Calculated properties

We ran AM05 on Cu2CdGeSe2Te2 in P1 (P1 order with 67% unlike pairs) (remark: doubtful: it includes the strain energy of another functional's geometry) and found that its energy relative to the C2 order is 11.34 meV/atom.